First-principles data

formula, system, functional, transition-state interatomic distance of the Ga–P bond made in the reaction [angstrom], transition-state interatomic distance of the C–In bond made in the reaction [angstrom], TS bond length of the Ga–C bond that is cleaved [angstrom], minimum possible magnitude of the imaginary frequency at the saddle point [cm⁻¹]
clean InP (111)A substrate with the (2×2) surface structure, "reaction Ga(C2H5)3(g) → Ga(C2H5)2* + C2H5* (dissociative adsorption; Ga(C2H5)2 goes to the P atom and C2H5 to the In atom) at two bonded surface atoms (bare In and bare P), 1.80 nm² supercell", r2SCAN+rVV10, 2.42, 2.36, 2.46, 55